Computed values

[DFT-r2SCAN] InGaZnO₄ in the amorphous state, O atom (bonded to 2 In and 1 Ga; 2.87 Å from the defect) at an O vacancy holding two H (charge +2; as one H on metal and a hydroxyl; the missing O was bonded to 2 In and 1 Ga; nearest metals Ga at 1.8 Å, In at 2.1 Å, In at 3.0 Å, Ga at 3.7 Å and Ga at 3.7 Å) (remark: not checked against measurements; a learned potential made the glass; without the cell's charged background, about 0.2 eV higher per unit of positive charge; with the core hole its sign may differ): initial-state O 1s binding-energy shift (relative to its element's mean in the defect-free film) = -0.22 eV, initial-state O 1s binding-energy shift (relative to the same atom without the defect) = 0.09 eV